Calculated properties

the aqueous cleavage of the B-O bond of B(OH)F-OSi(OH)3 (a cluster model of borosilicate glass) by HO2⁻ (keeping its O-O bond) (3 additional explicit water molecules, 1 M etchant, associative mechanism) was studied in ωB97M-V/SMD//B3LYP-D4 (remark: this method missed its lab check; the change with temperature is unreliable), where its Gibbs energy barrier at 80 °C (largest rise from the reactants or any minimum reached first) equals 80.1 kJ/mol and its log10 of the Eyring rate per bond in s⁻¹ (80 °C, 1 mol/L of etchant) equals 1.0.
Within RPBE//rev-vdW-DF2, the surface step H2O* + Br* → HBr* + OH* on the Mo/Si-terminated (110) surface of tetragonal MoSi2 is found to have an activation barrier from the separately adsorbed reactants of 1.01 eV.
Ge-Ge scission by OH⁻(aq) (Ge model cluster: Ge(GeH3)(OH)2-GeH3) (4 additional explicit water molecules, 1 M etchant, associative mechanism) was studied in PBE0-D3(BJ)/SMD//B3LYP-D4 (remark: this method missed its lab check; ωB97M-V's barriers for Ge and SiGe are far above those from measured etch rates), where its Gibbs energy barrier at 25 °C (largest rise from the reactants or any minimum reached first) equals 67.0 kJ/mol and its log10 of the Eyring rate per bond in s⁻¹ (25 °C, 1 mol/L of etchant) equals 1.1.
Within r²SCAN molecular dynamics, the recoil ejection of ZnCl2 from the surface of reconstructed OH-terminated amorphous InGaZnO4 surface with 6.9 HCl/nm² added (T = 0 K, supercell area 1.16 nm², one trajectory following a 2.843 eV outward normal recoil of the whole ZnCl2 species, with its Zn atom 2.13 Å deeper than the topmost atom and 2 Zn–Cl bonds to the surface) (remark: may be off, as the trajectory didn't conserve energy well; a learned potential made the glass) is found to have a kinetic energy of the ZnCl2 along the normal (at 26.8 fs) of 2.41 eV, a kinetic energy of the ZnCl2 along the normal (at 55.3 fs) of 1.68 eV, a kinetic energy of the ZnCl2 along the normal (at 92.8 fs) of 1.00 eV, a kinetic energy of the ZnCl2 along the normal (at 140.8 fs) of 0.58 eV, a kinetic energy of the ZnCl2 along the normal (at 202.3 fs) of 0.40 eV and a kinetic energy of the ZnCl2 along the normal (at 271.3 fs) of 0.35 eV.
Chlorine hopping between interstitial positions in Ta2C (space group P-3m1, trigonal) (Cl on the C site with that atom kicked out in the ground state, along the fastest diffusion direction, in the (001) plane) was studied in r²SCAN + harmonic transition-state theory (remark: not checked against measurements; the lowest interstitial has a host atom off its site, which may take a high barrier to reach; in the undisturbed crystal it would dissolve less, bind to vacancies more strongly and perhaps move faster; one saddle of the network is mostly a move of host atoms, with an assumed prefactor; one hop wasn't confirmed by a DFT saddle, so a barrier may be higher; most of the impurity would be trapped at vacancies, so a measured diffusivity would be lower; reaching this path from the most stable site may cost more), where its log10 of the diffusivity in m²/s (100 °C) equals -39.0, its log10 of the diffusivity in m²/s (400 °C) equals -25.0, its log10 of the diffusivity in m²/s (800 °C) equals -18.5, its activation energy of diffusion (Arrhenius slope at 400 °C) equals 2.33 eV and its log10 of the diffusion prefactor D0 in m²/s (400 °C) equals -7.6.
Cu Σ5 (001) twist GB (fcc) with Ta (Γ = 1/0.64 atoms/nm²) was studied in r²SCAN (remark: not checked against measurements), where its free-surface segregation energy from a substitutional site in bulk Cu (negative if bound) (solute at its most stable site on either fracture surface) equals -0.17 eV.
Within r²SCAN, NbAl3 (space group I4/mmm, tetragonal) (D0₂₂-type, [110] shear on (001), only the resolved shear stress nonzero) (remark: not checked against measurements; approximate; only a few wavevectors were tested) is found to have a true stress at the first instability (by a soft phonon) of 18.2 GPa and an engineering shear strain at the first instability of 20.5 %.
Within r²SCAN with semicore states, a Ga atom (bonded to 4 O at 1.82 to 1.91 Å) in amorphous In-Ga-Zn-O (In:Ga:Zn = 5:1:6) (quenched, defect-free, sample ID 7) (remark: such values missed their lab check; a learned potential made the glass) is found to have a quadrupole coupling C_Q of ⁷¹Ga of -17.5 MHz.
The oxygen–sulfur complex (OC–SC) in 4H-SiC (4H polytype, charge +1, spin 1/2, on the hexagonal site of C and the hexagonal site of C, about C1 symmetry, nucleus: Si with 3 C at 1.83 to 1.85 Å and 1 S at 2.17 Å, 4.55 Å from the atom with the most spin) was studied in r²SCAN on HSE06 geometries (remark: probably depends on the cell's size; sensitive to the k-mesh), where its net spin on the atom (in its Voronoi cell) equals 0.011 electrons.
A freestanding 0.44-nm-diameter nanowire oriented along the [10-10] direction of Ta2N (space group P-3m1, trigonal) (Ta4N2 per period, 6 atoms in total) was studied in RPBE on rescaled r²SCAN geometries (remark: functionals differ widely on its moments; another spin state competes), where its density of states at the Fermi level equals 0.808 states/(eV atom).
the loss of one H atom from adsorbed CHCHNH to the Co/Si-terminated CoSi2(110) surface, leaving CHCHN* and H* was studied in optB88-vdW//rev-vdW-DF2 (remark: not checked against measurements), where its reaction energy (each species adsorbed separately) equals 0.24 eV.
Within r²SCAN+rVV10, Hf0.5Zr0.5O2 in the polar orthorhombic Pca2_1 structure with N substituted on 3.12% and F on 3.12% of the anion sites (cell and ions relaxed to zero stress, single Hf16Zr16O60N2F2 SQS cell) is found to have a mean Bader charge of Hf of 2.72 e, a mean Bader charge of Zr of 2.68 e, a mean Bader charge of O of -1.36 e, a mean Bader charge of N of -1.71 e and a mean Bader charge of F of -0.82 e.
Within HSE06, an interstitial nickel atom (Ni_i) in sapphire (Al2O3) (charge +1, spin 1/2, about Ci symmetry, nucleus: Al with 6 O at 1.84 to 1.97 Å, 3.67 Å from the atom with the most spin, mean of 2 alike) (remark: the isotropic part lacks core polarization) is found to have an isotropic ²⁷Al hyperfine coupling a of 3.10 MHz and an axial ²⁷Al hyperfine coupling b (A∥ = a + 2b) of 0.59 MHz.
Within DD-PBE0 on HSE06 geometries, an oxygen vacancy (VO) in zircon (ZrSiO4) (charge +1, spin 1/2, about Cs symmetry, nucleus: Zr with 8 O at 2.11 to 2.29 Å, 3.66 Å from the atom with the most spin) (remark: this charge is never the stable one) is found to have a quadrupole coupling eQVzz/h of ⁹¹Zr of 22.4 MHz and a net spin on the atom (in its Voronoi cell) of 0.010 electrons.
Within r²SCAN + a Boltzmann size-effect model, monoclinic CoGe ((011) single crystal, in-plane transport perpendicular to [01-1], fully diffuse surface scattering (p = 0)) (remark: not checked against measurements; its bulk resistivity comes from a calculation that missed its lab check) is found to have a square-wire resistivity at 295 K (5 nm wide) of 144 μΩ cm, a square-wire resistivity at 295 K (10 nm wide) of 95.8 μΩ cm and a square-wire resistivity at 295 K (20 nm wide) of 71.8 μΩ cm.
Within PBEsol on HSE06 geometries, an O vacancy (charge +2; 2.2 Å into the amorphous InGaZnO4 from the interface; nearest its centre are Zn at 2.0 Å, Ga at 2.0 Å and O at 2.1 Å) in a stack of a-SiO2 on a-InGaZnO4 (remark: atoms' shifts narrowly missed their lab check; one small model of the interface; includes a wider rearrangement of the stack; an unsure alignment; the defect has rebonded away from its first site) is found to have an initial-state O 1s binding-energy shift caused by the defect (one atom 2.7 Å from the defect's centre) of 0.09 eV, an initial-state O 1s binding-energy shift caused by the defect (one atom 2.8 Å from the defect's centre) of -0.34 eV, an initial-state O 1s binding-energy shift caused by the defect (one atom 3.1 Å from the defect's centre) of -0.78 eV, an initial-state O 1s binding-energy shift caused by the defect (one atom 3.3 Å from the defect's centre) of -0.08 eV, an initial-state In 3d binding-energy shift caused by the defect (one atom 3.3 Å from the defect's centre, the lower in value of 2 sorts there) of 0.36 eV and an initial-state In 3d binding-energy shift caused by the defect (one atom 3.3 Å from the defect's centre, the higher in value of 2 sorts there) of 0.52 eV.
The reaction O-Mn(iPr-amd)* + NH3 → O-Mn(NH2)* + HiPr-amd (co-reactant's ligand exchange; following O-H* + Mn(iPr-amd)2 → O-Mn(iPr-amd)* + HiPr-amd; the grafted Mn is bonded to one O and one OH of the surface; iPr-amd = N,N'-diisopropylacetamidinato) on SiO2(101) surface (α-cristobalite) bearing 4.9 OH/nm² as single silanols (1.63 nm² surface cell) was studied in transition-state theory on RPBE//r²SCAN+rVV10 (remark: r2SCAN+rVV10 missed its lab check on barriers; a barrierless path may exist), where its log10 of the rate constant of crossing the barrier in s⁻¹ (from the adsorbed state, 300 °C) equals 4.8 and its log10 of the rate constant of crossing the barrier in s⁻¹ (from the adsorbed state, 400 °C) equals 5.9.
The aluminum–iron complex (AlGa–FeGa) in beta-Ga2O3 (space group C2/m, monoclinic) (charge +1, spin 2, on the Ga site with 6 O at a mean 2.00 Å and the Ga site with 6 O at a mean 2.00 Å, about C1 symmetry, nucleus: O with 2 Ga at 1.84 to 1.94 Å and 1 Fe at 1.97 Å, 1.97 Å from the atom with the most spin) was studied in PBEsol on HSE06 geometries (remark: the ground state is unsure), where its isotropic ¹⁷O hyperfine coupling a equals -19.7 MHz, its axial ¹⁷O hyperfine coupling b (A∥ = a + 2b) equals -3.21 MHz, its quadrupole coupling eQVzz/h of ¹⁷O equals 3.96 MHz and its net spin on the atom (in its Voronoi cell) equals 0.222 electrons.
H2 adsorbed on Mo(110) precovered with 12.5 NH per nm² (1.12 nm² cell) was studied in optB88-vdW//rev-vdW-DF2 (remark: the same calculation in rev-vdW-DF2 missed its lab check on clean surfaces; it may split as it lands; it binds differently on the clean surface), where its change in adsorption energy from the clean surface (positive if weaker) equals 0.23 eV.
An added N atom (bonded to 2 O at 1.33 to 1.34 Å and 1 Zn at 2.04 Å; 1.6 Å into the amorphous InGaZn4O7 from the interface) at N on O's site with added H (charge +5; spin moment 1 μB; 1.1 Å into the amorphous InGaZn4O7 from the interface) in a stack of amorphous Al2O3 on amorphous InGaZn4O7 was studied in HSE06 (remark: one small model of the interface; includes a wider rearrangement of the stack; atoms move off their sites), where its intrinsic-atomic-orbital (IAO) charge of N (ground state) equals -0.02 e.
Within DD-PBE0 on HSE06 geometries, the fluorine–iron complex (FN–FeGa) in wurtzite GaN (charge +1, spin 2, about Cs symmetry, nucleus: F with 3 Ga at 2.09 to 2.14 Å, part of the defect, 2.68 Å from the atom with the most spin) is found to have an isotropic ¹⁹F hyperfine coupling a of -29.7 MHz, an axial ¹⁹F hyperfine coupling b (A∥ = a + 2b) of 2.14 MHz and a net spin on the atom (in its Voronoi cell) of -0.003 electrons.
An O atom (bonded to 1 In and 2 Ga; 2.26 Å from the defect) at an O vacancy holding one H (charge +1; as H on metal; the missing O was bonded to 3 Ga; nearest metals Ga at 1.5 Å, Ga at 1.9 Å, Ga at 3.4 Å, Ga at 3.6 Å and Ga at 3.6 Å) in a-InGaO (In:Ga = 1:5) was studied in r²SCAN (remark: such values missed their lab check; a learned potential made the glass; includes a lasting rearrangement of the glass), where its quadrupole coupling C_Q of ¹⁷O equals 5.90 MHz and its field-gradient asymmetry η equals 0.60.
Within ωB97M-V//r²SCAN+rVV10, the reaction NH3(g) + C2H5* → NH2* + C2H6(g) (exchange with a surface group; the molecule's H atom bonds to the surface group's C atom, and the rest of the molecule stays on the surface) at a surface Al atom on otherwise H-covered AlN(0001) (H on three top atoms in four, a neighbouring Al bears H, 1.00 nm² cell) (remark: not checked against measurements) is found to have an adsorption energy before reaction (negative if bound) of -2.55 eV, a reaction energy (from the separated reactants to the separated products) of -1.32 eV, a reaction energy (from the separated reactants to the adsorbed products, before desorption) of -2.04 eV and a desorption energy of the gaseous product of 0.71 eV.
An O atom (bonded to 3 In and 1 Zn; 2.52 Å from the defect) at an O vacancy holding one H (charge +1; as H on metal; the missing O was bonded to 3 In and 1 Zn; nearest metals In at 2.0 Å, Zn at 2.2 Å, In at 2.2 Å, In at 2.7 Å and Zn at 3.3 Å) in amorphous In-Zn oxide (In:Zn = 2:1) was studied in r²SCAN (remark: not checked against measurements; a learned potential made the glass; without the cell's charged background, about 0.2 eV higher per unit of positive charge; with the core hole its sign may differ), where its initial-state O 1s binding-energy shift (relative to its element's mean in the defect-free film) equals -0.14 eV and its initial-state O 1s binding-energy shift (relative to the same atom without the defect) equals 0.17 eV.